Computed values

crystal; symmetry; case; functional; remark; result
4H-SiC; P63mc; Cl on C's site next to a vacancy of Si, 4H polytype, charge +2, spin 3/2, on the hexagonal site of Si and the quasi-cubic site of C, about Cs symmetry, nucleus: Si with 4 C at 1.84 to 1.89 Å, 1.84 Å from the atom with the most spin, mean of 4 alike; DD-PBE0 on HSE06 geometries; "a state with opposed spins is lower; the ground state is unsure"; net spin on the atom (in its Voronoi cell) 0.011 electrons
hydroxylated m-ZrO2(-111) with 4.5 bridging OH/nm²; -; "reaction O-[C5H13O2Si]* + Ru(EtCp)2 → O-Ru(EtCp)* + [C5H13O2Si]EtCp* (Ru(EtCp)2 = bis(ethylcyclopentadienyl)ruthenium) at a full inhibitor layer of trimethoxy(propyl)silane (bound by Si(nPr)(OMe)3 + H* → SiC5H13O2* + CH4O; 2.3 per nm²), less one molecule per cell,, at a gas pressure of 10 Pa, in a 1.33 nm² simulation cell"; transition-state theory on r2SCAN+rVV10; "not checked against measurements; the product can fall back, so it assumes a further step that takes 1 s; with estimated vibrations"; "log10 of the net rate per site in s⁻¹, ignoring competing reactions (150 °C) -45.5; log10 of the net rate per site in s⁻¹, ignoring competing reactions (250 °C) -39.7; log10 of the net rate per site in s⁻¹, ignoring competing reactions (350 °C) -35.7"
wurtzite-type Al0.83Sc0.17N with gallium substituted on 8.33% of the cation sites; -; fully relaxed, single Al36Sc8Ga4N48 SQS, single domain; r2SCAN+rVV10; not checked against measurements; "elastic constant C11 348 GPa; elastic constant C12 146 GPa; elastic constant C13 124 GPa; elastic constant C33 292 GPa; elastic constant C44 107 GPa"
gas-phase dissociation BHMe2 → BHMe + CH3; -; -; PBE0-D3(BJ)//ωB97X-D3(BJ); not checked against measurements; bond dissociation energy at 0 K 4.36 eV
wurtzite Al0.75Sc0.25N with Ti on 12.5% of the cation sites and compensating vacancies on 4.17% of the cation sites; -; stress-free, one quasi-random Al28Sc12Ti6N48 cell, lowest unconstrained path found for polarization reversal in 48 formula units; DFT (r2SCAN); "not checked against measurements; the saddle is unconfirmed"; switching barrier 32.8 meV per formula unit
Si2H6 adsorbed on amorphous SiO2 with 4.1 Si-CH3 per nm²; -; coverage 0.69 per nm², intact; r2SCAN+rVV10; "one small patch, and a learned potential made the glass; some Bader basins are ill defined"; net Bader charge on the adsorbate 0.02 e
diamond-cubic Ge; Fd-3m; I on Ge's site, with the pure elements as reservoirs; hybrid DFT (HSE06); "an unsure finite-size correction; not checked against measurements"; "formation energy with Fermi level in mid gap 3.58 eV; most stable charge with Fermi level in mid gap 1 e; formation energy with Fermi level at valence band top (charge +2) 2.92 eV; formation energy with Fermi level at valence band top (charge +1) 3.20 eV; formation energy with Fermi level at valence band top (charge 0) 3.79 eV"
Ge-substituted Pca2₁ ZrO2, 6.25% of cation sites; -; film orientation (111), biaxial strain +1%, alloy model: one Zr30Ge2O64 SQS, domain state: single, tensor axes: 1 = long axis, 3 = P direction from the fluorite reference; DFT (r2SCAN); not checked against measurements; piezoelectric constant d33,f of a clamped film (along its normal) -1.98 pm/V
H-covered GaN(0001)-2×2 with N adatoms; -; neutral S atom on N's site, 1.05 nm² cell; rev-vdW-DF2//r2SCAN+rVV10; "r2SCAN+rVV10 missed its lab check; includes a rearrangement of the surface; may include the trapping of the dopant's carrier; the polar slab has an unscreened field"; "segregation energy from the sixth atomic layer to an adatom's place (negative if favourable) -1.62 eV; segregation energy from the sixth atomic layer to the second atomic layer (negative if favourable) -2.52 eV"
bare (100) face of TiN; -; "surface Ti atom (bonded to 5 N, and to O of the adsorbate; 0.1 Å below the adsorbate-free surface's top heavy atom) beside intact adsorbed SiMe3(OEt), coverage 0.86 × 10¹⁴ cm⁻²"; PBEsol ΔSCF on r2SCAN+rVV10 geometries; "its lab check passed, but had no case like this; its calibration, in a metal, may not carry over"; core-level Ti 2p3/2 binding energy (from the Fermi level, calibrated to one measured line) 454.92 eV
H/Si0.5Ge0.5(100)-(2×1) with two H per dimer (one on each atom); -; band of the symmetric Si-C stretch of CH3 bonded to Si (one mode per cell) at the reacting site after the step Si-H* + SiMe3(NMe2) → Si-SiMe3* + HNMe2, lateral cell size 1.2 nm²; rev-vdW-DF2; "one random arrangement of the alloy; the product may have lower forms"; mean length of the stretching bonds 1.885 Å
hcp Ru (11-23)[1-100] symmetric tilt grain boundary containing Co; -; one solute per 0.83 nm² of boundary area; DFT (PBEsol); only its sign in r2SCAN was checked against measurements; Rice-Wang change in the work of separation per solute atom (negative if embrittling) (solute at its most stable site on either fracture surface) -0.26 eV
Σ3 (22-1)/(001)[1-10] asymmetric tilt grain boundary in fcc Ag; -; -; RPBE; the same calculation in r2SCAN missed its lab check; grain boundary energy 0.291 J/m²
monoclinic hafnia; -; P replacing Hf (P_Hf), total spin moment of 1 μB in the 0 charge state and 0 μB in the -1 charge state; DD-r2SCAN; "one charge is never the lowest (negative U); such values missed their lab check"; "relaxation energy (charge 0, from the geometry of charge -1) 1.33 eV; Huang Rhys factor (charge 0, from the geometry of charge -1) 27; effective phonon energy (charge 0, along the 0/-1 configuration coordinate) 44 meV; relaxation energy (charge -1, from the geometry of charge 0) 1.47 eV; Huang Rhys factor (charge -1, from the geometry of charge 0) 30; effective phonon energy (charge -1, along the 0/-1 configuration coordinate) 45 meV"
CCHCCHO* on Mo(321); -; -; r2SCAN+rVV10//rev-vdW-DF2; the same calculation in rev-vdW-DF2 missed its lab check; formation energy (against CH4(g), H2O(g) and H2(g)) 3.00 eV
the gas-phase dissociative electron attachment e⁻ + RuF6 → RuF5⁻ + F; -; -; B2GP-PLYP-D3(BJ)//ωB97X-D3(BJ); "not checked against measurements; a ground state's spin is unsure"; thermochemical threshold energy at 0 K -2.68 eV